| Formula | Space group | Functional | Result |
|---|---|---|---|
| Pd3Zn2Al2 | R-3m | r²SCAN | plasma frequency 6.39 eV; rms Fermi velocity 10.2 ×10⁵ m/s; resistivity times mean free path 12.7 ×10⁻¹⁶ Ω m²; lowest plasma frequency 5.62 eV; highest plasma frequency 6.75 eV; resistivity times mean free path along best axis 11.3 ×10⁻¹⁶ Ω m² |
| Rh4Zn2SnGe | P4/mmm | r²SCAN | plasma frequency 5.04 eV; rms Fermi velocity 6.64 ×10⁵ m/s; resistivity times mean free path 14.0 ×10⁻¹⁶ Ω m²; lowest plasma frequency 4.66 eV; highest plasma frequency 5.73 eV; resistivity times mean free path along best axis 10.1 ×10⁻¹⁶ Ω m² |
| Y6As5F | C2/m | r²SCAN | plasma frequency 3.33 eV; rms Fermi velocity 5.88 ×10⁵ m/s; resistivity times mean free path 26.9 ×10⁻¹⁶ Ω m²; lowest plasma frequency 3.15 eV; highest plasma frequency 3.46 eV; resistivity times mean free path along best axis 24.9 ×10⁻¹⁶ Ω m² |
| Mo2SbSe2 | P21/m | r²SCAN | plasma frequency 2.47 eV; rms Fermi velocity 3.27 ×10⁵ m/s; resistivity times mean free path 28.7 ×10⁻¹⁶ Ω m²; lowest plasma frequency 1.18 eV; highest plasma frequency 3.52 eV; resistivity times mean free path along best axis 15.2 ×10⁻¹⁶ Ω m² |
| Rh2HfSi | Cmcm | r²SCAN | plasma frequency 3.80 eV; rms Fermi velocity 4.02 ×10⁵ m/s; resistivity times mean free path 15.0 ×10⁻¹⁶ Ω m²; lowest plasma frequency 3.06 eV; highest plasma frequency 4.85 eV; resistivity times mean free path along best axis 9.94 ×10⁻¹⁶ Ω m² |
| Pd2ZrIn | Fm-3m | r²SCAN | plasma frequency 4.42 eV; rms Fermi velocity 4.51 ×10⁵ m/s; resistivity times mean free path 12.0 ×10⁻¹⁶ Ω m² |
| CsMn2GeI8 | C2/m | r2SCAN+U+rVV10 | plasma frequency 0.26 eV; rms Fermi velocity 1.10 ×10⁵ m/s; resistivity times mean free path 837 ×10⁻¹⁶ Ω m²; lowest plasma frequency 0.16 eV; highest plasma frequency 0.33 eV; resistivity times mean free path along best axis 592 ×10⁻¹⁶ Ω m² |
| TiNiPt6 | P4/mmm | r²SCAN | plasma frequency 4.35 eV; rms Fermi velocity 3.32 ×10⁵ m/s; resistivity times mean free path 9.62 ×10⁻¹⁶ Ω m²; lowest plasma frequency 3.99 eV; highest plasma frequency 4.98 eV; resistivity times mean free path along best axis 7.22 ×10⁻¹⁶ Ω m² |
| Ti8MnGa2 | Immm | r²SCAN | plasma frequency 1.57 eV; rms Fermi velocity 1.62 ×10⁵ m/s; resistivity times mean free path 34.3 ×10⁻¹⁶ Ω m²; lowest plasma frequency 1.30 eV; highest plasma frequency 1.88 eV; resistivity times mean free path along best axis 24.9 ×10⁻¹⁶ Ω m² |
| AgAu6Sn | P-6m2 | r²SCAN | plasma frequency 6.24 eV; rms Fermi velocity 10.3 ×10⁵ m/s; resistivity times mean free path 14.0 ×10⁻¹⁶ Ω m²; lowest plasma frequency 5.88 eV; highest plasma frequency 6.92 eV; resistivity times mean free path along best axis 11.2 ×10⁻¹⁶ Ω m² |
| V6GaSb | Pm-3 | r²SCAN | plasma frequency 2.65 eV; rms Fermi velocity 1.75 ×10⁵ m/s; resistivity times mean free path 13.3 ×10⁻¹⁶ Ω m²; spin polarisation of current -13 % |
| TiWCr2 | Fm-3m | r²SCAN | plasma frequency 5.59 eV; rms Fermi velocity 4.32 ×10⁵ m/s; resistivity times mean free path 7.35 ×10⁻¹⁶ Ω m²; spin polarisation of current -56 % |